Formula  Symmetry  Case  Theory  Remark  Isotropic ³⁵Cl hyperfine coupling a [MHz]  Axial ³⁵Cl hyperfine coupling b (A∥ = a + 2b) [MHz]
m-zirconium(IV) oxide  -  (Cl<sub>O</sub>–Al<sub>Zr</sub>) defect complex, charge -1, spin 1/2, on the O site with 3 Zr at a mean 2.09 Å, about C1 symmetry, nucleus: Cl with 1 Al at 2.33 Å and 2 Zr at 2.52 to 2.53 Å, part of the defect, 2.52 Å from the atom with the most spin  DD-PBE0 on HSE06 geometries  the isotropic part lacks core polarization  -0.42  0.59
α-aluminum(III) oxide  -  (Si<sub>Al</sub>–Cl<sub>O</sub>) defect complex, charge +1, spin 1/2, about C1 symmetry, nucleus: Cl with 3 Al at 2.12 to 2.23 Å and 1 Si at 2.38 Å, part of the defect, 2.38 Å from the atom with the most spin  r2SCAN on HSE06 geometries  this charge is never the stable one; the isotropic part lacks core polarization; in a test radical the isotropic part was over 25% off the all-electron value  74.2  10.3
4H-SiC  P63mc  B on C's site next to Cl on C's site, 4H polytype, charge +1, spin 1/2, on the hexagonal site of C and the quasi-cubic site of C, about Cs symmetry, nucleus: Cl with 4 Si at 2.24 to 2.49 Å, part of the defect, 2.49 Å from the atom with the most spin  PBEsol on HSE06 geometries  the isotropic part lacks core polarization; in a test radical the isotropic part was over 25% off the all-electron value  59.9  1.09